A Si dangling bond (backed by two Si and one O) (charge +1; 1.0 Å into the Si from the interface; nearest its centre are Si at 0.0 Å, O at 1.6 Å and Si at 2.3 Å) in a stack of SiO2/Si(001) (model 3) was studied in PBEsol on HSE06 geometries (remark: atoms' shifts narrowly missed their lab check; one small model of the interface), where its change in initial-state Si 2p binding energy caused by the defect at one atom 3.4 Å from its centre equals 0.45 eV, its change in initial-state Si 2p binding energy caused by the defect at one atom 3.6 Å from its centre equals 0.52 eV, its defect-induced initial-state Si 2p binding-energy shift averaged over 2 atoms 3.8 Å from the defect center (lower-valued of 2 site types at that distance) equals 0.33 eV, its defect-induced Si 2p BE shift without final-state effects (one atom 3.8 Å from the defect center, higher signed value of the 2 site types there) equals 0.44 eV, its change in initial-state O 1s binding energy caused by the defect at one atom 3.8 Å from its centre equals 0.52 eV and its defect-induced ΔEB(O 1s) (initial state, averaged over 2 atoms 3.9 Å from the defect center) equals 0.34 eV. Within PBEsol on HSE06 geometries, interstitial H (charge +1; 0.9 Å into the Si from the Si/SiO2 interface at the channel's upper face; nearest its centre are H at 0.0 Å, Si at 1.6 Å and Si at 1.6 Å) in a stack of HfO2/SiO2 on Si(001) (remark: atoms' shifts narrowly missed their lab check; one small model of the interface) is found to have a change in Si 2p binding energy on introducing the defect (initial-state model, single atom, lower in value of 2 kinds of site 4.0 Å from the defect centre) of 0.34 eV and a defect-induced Si 2p BE shift without final-state effects (one atom 4.0 Å from the defect center, higher signed value of the 2 site types there) of 0.40 eV. An O vacancy (charge 0; 4.6 Å into the amorphous SiO2 from the interface at the Si face (0001) of 4H-SiC; nearest its centre are Si at 1.3 Å, Si at 1.3 Å and O at 2.4 Å) in a stack of 4H-SiC substrate with its polar faces covered by nitrided SiO2 was studied in PBEsol on HSE06 geometries (remark: atoms' shifts narrowly missed their lab check; one small model of the interface), where its change in initial-state Si 2p binding energy caused by the defect at one atom 3.8 Å from its centre equals 0.08 eV, its change in initial-state Si 2p binding energy caused by the defect at one atom 3.9 Å from its centre equals 0.05 eV and its change in initial-state Si 2p binding energy caused by the defect at one atom 4.0 Å from its centre equals 0.03 eV. Interstitial H (charge -1; 0.7 Å into the amorphous SiO2 from the interface; nearest its centre are H at 0.0 Å, Si at 1.5 Å and O at 2.3 Å) in a stack of SiO2 on Si0.75Ge0.25(001) strained to Si was studied in PBEsol on HSE06 geometries (remark: atoms' shifts narrowly missed their lab check; one small model of the interface; the alloy is an ordered stand-in), where its defect-induced Si 2p BE shift without final-state effects (one atom 2.8 Å from the defect center, higher signed value of the 2 site types there) equals -0.43 eV, its change in initial-state Si 2p binding energy caused by the defect at one atom 2.9 Å from its centre equals -0.31 eV, its change in initial-state O 1s binding energy caused by the defect at one atom 2.9 Å from its centre equals -0.29 eV, its change in initial-state Si 2p binding energy caused by the defect at one atom 3.0 Å from its centre equals -0.55 eV, its change in initial-state O 1s binding energy caused by the defect at one atom 3.4 Å from its centre equals -0.26 eV and its change in initial-state Si 2p binding energy caused by the defect at one atom 3.6 Å from its centre equals -0.47 eV.